{"compound": "nickel gallium oxide Ni2Ga2O5", "space_group": "Cm, No. 8", "method": "r²SCAN+U", "net spin moment [μ_B/atom]": 0.00}
{"compound": "NaLiB4O7", "space_group": "Fdd2", "method": "DFT (r2SCAN)", "net spin moment [μ_B/atom]": 0.00}
{"compound": "Cu2MoTe5", "space_group": "P2", "method": "r²SCAN+rVV10", "net spin moment [μ_B/atom]": 0.00}
{"compound": "tantalum boride Ta7B2", "space_group": "C2/m, No. 12", "method": "DFT (r2SCAN)", "net spin moment [μ_B/atom]": 0.00}